Hf6PtIn2 (P-62m, no. 189), point defect Hf_In^0, vs. pure elements, 27 atoms/cell
functional: DFT-HSE06
remark: doubtful: it includes the strain energy of another functional's geometry
formation enthalpy: 0.83 eV

RbLiCrO4 (P31c), neutral Rb vacancy, 42-atom cell, from the pure elements
functional: r2SCAN+rVV10
remark: doubtful: it includes the strain energy of another functional's geometry
formation enthalpy: 6.15 eV